## orthorhombic platinum silicide, Pt-site Ni, 1 out of 16
DFT-PBE results
average DOS within approximately ±0.4 eV of the Fermi level: 0.257 states/eV per atom

## wurtzite aluminum phosphide (P6_3mc), (10-10) face, film 16.7 angstroms in thickness
BLYP results
EA: 3.5 eV